| Formula | Symmetry | Case | Functional | Isomer shift against Ir metal (Ir) [mm/s] |
|---|---|---|---|---|
| PtIrVNb | Pmmm, orthorhombic | Mössbauer signal from 193Ir nuclei | r2SCAN | 0.99 |
| CuIrNa₂H₆ | P3̄m1, trigonal | Mössbauer signal from 193Ir nuclei | r2SCAN | 0.30 |